{"compound": "AbC CbA-stacked bilayer PtS2 with antiparallel layer orientation", "system": "ε_biaxial = -4%, registry given bottom first, anions in caps", "method": "DFT-LDA", "remark": "not checked against measurements", "E_tot − E_tot(AbC AcB stacking) [meV per unit cell]": 81.28, "interlayer distance between facing atomic planes [Å]": 3.664}
{"compound": "antiparallel bilayer of PtS2 on HfS2 in AbC CbA stacking", "system": "stacking notation starts at the bottom, capitals mark anions, common in-plane lattice imposed on the layers", "method": "optB86b-vdW", "remark": "not checked against measurements; sensitive to the choice of valence shells", "E_tot − E_tot(AbC AcB stacking) [meV per unit cell]": 77.73, "interlayer distance between facing atomic planes [Å]": 3.536}
{"compound": "an antiparallel bilayer of HfS2 midway between AbC AcB and AbC BaC stacking", "system": "at -4% biaxial strain, sites lettered from the bottom, anions in capitals", "method": "r2SCAN+rVV10", "remark": "not checked against measurements", "E_tot − E_tot(AbC AcB stacking) [meV per unit cell]": 11.03, "interlayer distance between facing atomic planes [Å]": 3.151}
{"compound": "antiparallel bilayer of HfS2 on ZrS2 midway between AbC AcB and AbC BaC stacking", "system": "stacking notation starts at the bottom, capitals mark anions, common in-plane lattice imposed on the layers", "method": "HSE06-D3(BJ) on r2SCAN+rVV10 geometries", "remark": "not checked against measurements; sensitive to the layer spacing, which this method didn't relax", "E_tot − E_tot(AbC AcB stacking) [meV per unit cell]": 20.10}
{"compound": "antiparallel bilayer HfSe2 halfway between the AbC AcB and AbC BaC stackings", "system": "stacking sequence read from the bottom up, capital letters denote anions", "method": "HSE06-D3(BJ) on r2SCAN+rVV10 geometries", "remark": "not checked against measurements; sensitive to the layer spacing, which this method didn't relax", "E_tot − E_tot(AbC AcB stacking) [meV per unit cell]": 21.21}
{"compound": "antiparallel bilayer PtSe2 halfway between the AbC AcB and AbC BaC stackings", "system": "ε_biaxial = -2%, registry given bottom first, anions in caps", "method": "rev-vdW-DF2", "remark": "not checked against measurements; sensitive to the choice of valence shells", "E_tot − E_tot(AbC AcB stacking) [meV per unit cell]": 26.65, "interlayer distance between facing atomic planes [Å]": 3.043}
{"compound": "bilayer van der Waals heterostructure of HfSe2 on ZrSe2 in the antiparallel AbC BaC configuration", "system": "stacking notation starts at the bottom, capitals mark anions, common in-plane lattice imposed on the layers", "method": "optB86b-vdW", "remark": "not checked against measurements; sensitive to the choice of valence shells", "E_tot − E_tot(AbC AcB stacking) [meV per unit cell]": 2.71, "interlayer distance between facing atomic planes [Å]": 3.102}
{"compound": "antiparallel bilayer of SnSe2 on ZrSe2 in AbC CbA stacking", "system": "stacking notation starts at the bottom, capitals mark anions, common in-plane lattice imposed on the layers", "method": "optB86b-vdW", "remark": "not checked against measurements; sensitive to the choice of valence shells", "E_tot − E_tot(AbC AcB stacking) [meV per unit cell]": 82.87, "interlayer distance between facing atomic planes [Å]": 3.620}
{"compound": "antiparallel bilayer of SnSe2 on HfSe2 midway between AbC AcB and AbC BaC stacking", "system": "stacking notation starts at the bottom, capitals mark anions, common in-plane lattice imposed on the layers", "method": "rev-vdW-DF2", "remark": "not checked against measurements; sensitive to the choice of valence shells", "E_tot − E_tot(AbC AcB stacking) [meV per unit cell]": 19.69, "interlayer distance between facing atomic planes [Å]": 3.170}
{"compound": "antiparallel bilayer SnSe2 halfway between the AbC AcB and AbC BaC stackings", "system": "ε_biaxial = +4%, registry given bottom first, anions in caps", "method": "DFT-LDA", "remark": "not checked against measurements", "E_tot − E_tot(AbC AcB stacking) [meV per unit cell]": 46.51, "interlayer distance between facing atomic planes [Å]": 2.668}
{"compound": "antiparallel bilayer of SnS2 on ZrS2 midway between AbC AcB and AbC BaC stacking", "system": "stacking notation starts at the bottom, capitals mark anions, common in-plane lattice imposed on the layers", "method": "DFT-LDA", "remark": "not checked against measurements", "E_tot − E_tot(AbC AcB stacking) [meV per unit cell]": 25.51, "interlayer distance between facing atomic planes [Å]": 2.933, "electrostatic potential step Δφ across the slab (vacuum above minus below) [mV]": 35.7}
{"compound": "antiparallel bilayer SnS2 halfway between the AbC AcB and AbC BaC stackings", "system": "ε_biaxial = -2%, registry given bottom first, anions in caps", "method": "DFT-LDA", "remark": "not checked against measurements", "E_tot − E_tot(AbC AcB stacking) [meV per unit cell]": 18.71, "interlayer distance between facing atomic planes [Å]": 2.991}